Simulation summary

## ordered Hf0.25Ti0.75O2 (Immm), +2.4% equibiaxial strain in (001)
PET-MAD-S 1.6 (machine-learned potential) results
strain energy Es: 22.68 meV per atom
mean biaxial stress (tension positive): 13.30 GPa

## CaSrTi2O6 (Fm-3m)
GGA-PBE results
enthalpy of formation: -3.09 eV/atom